{"compound": "orthorhombic Al4Mo11Nb", "space_group": "No. 38", "system": "Cd atom occupying an Al lattice site (next to 11 Mo and 1 Nb), on 1 of 8 sublattice sites", "method": "GGA-PBEsol", "D(E) averaged from about 0.4 eV below to about 0.4 eV above EF [states/eV per atom]": 0.435}
{"compound": "Ni2O4Si spinel", "method": "vdW-DF", "calculated largest eigenvalue gap in the neighborhood of the Fermi level [eV]": 1.030, "calculated HOMO-LUMO energy gap ΔEHL [eV]": 1.030}
{"compound": "HfB2", "system": "(10-11) film, about 15 Å thick, with Ti for the outermost Hf", "method": "HSE", "calculated energy band gap [eV]": 0.0}
{"compound": "orthorhombic Au2In(100) slab", "space_group": "No. 36", "system": "6.6 Å thick", "method": "r²SCAN", "remark": "doubtful: the cells may differ in a second way, such as a distortion that only some of them made, so their differences needn't come from the stated change", "D(E) averaged from about 0.2 eV below to about 0.2 eV above EF [states/eV per atom]": 0.359}
{"compound": "monoclinic Al2GaN7Sc4", "space_group": "No. 8", "system": "Pb atom occupying a Sc lattice site (site 3 of 4), on 1 of 12 sublattice sites", "method": "HSE", "calculated largest eigenvalue gap in the neighborhood of the Fermi level [eV]": 2.122, "calculated HOMO-LUMO energy gap ΔEHL [eV]": 0.000}
{"compound": "In5Ga3Se5S3", "space_group": "P3m1", "system": "N substituting for S (site 1 of 3), 1 in 9", "method": "r2SCAN+D3(BJ)", "energy of substitution [eV]": 3.0}
{"compound": "triclinic GeIrSe", "space_group": "No. 2", "system": "neutral Ge antisite on the Ir site, calculated in a cell of 36 atoms", "method": "HSE", "calculated largest eigenvalue gap in the neighborhood of the Fermi level [eV]": 0.566, "calculated HOMO-LUMO energy gap ΔEHL [eV]": 0.000}
{"compound": "orthorhombic GeNi3Pd2Si3(010) slab", "space_group": "No. 38", "system": "10.7 Å thick", "method": "HSEsol", "calculated energy band gap [eV]": 0.0}
{"compound": "CaGeSeO6", "space_group": "P312", "method": "r2SCAN+D3(BJ)", "conduction-band effective mass [m0]": 0.59}
{"compound": "tetragonal Ir2LaScTi(100) slab", "space_group": "No. 119", "system": "6.4 Å thick", "method": "r2SCAN+D3(BJ)-ATM", "calculated energy band gap [eV]": 0.0}
{"compound": "CrSCl", "space_group": "Pmmn", "system": "sheet, 1 layer", "method": "r²SCAN", "IP [eV]": 6.9}
{"compound": "rhombohedral Li3S3SeV", "space_group": "No. 160", "method": "GGA-PBEsol", "conduction-band effective mass [m0]": 2.08}
{"compound": "HfTa3V4C8", "space_group": "Pm", "system": "neutral Hf-on-Ta antisite (site 1 of 3), 32-atom cell, from the pure elements", "method": "r2SCAN+SOC", "remark": "doubtful: it includes the strain energy of another functional's geometry", "energy of formation [eV]": -0.6}
{"compound": "hexagonal AuIr2Mg3Y3", "space_group": "No. 189", "method": "PET-MAD-S 1.6 (machine-learned potential)", "mean atomic volume [Å^3/atom]": 21}
{"compound": "MgAu6Zn5", "space_group": "Immm", "system": "(001) surface, 13.1 Å film", "method": "HISS", "remark": "doubtful: it includes the strain energy of another functional's geometry", "surface energy [J m⁻²]": 1.0}
{"compound": "monoclinic Ag2Cs2Te4Ti", "space_group": "No. 3", "method": "DD-RSH-CAM", "calculated energy band gap [eV]": 1.9}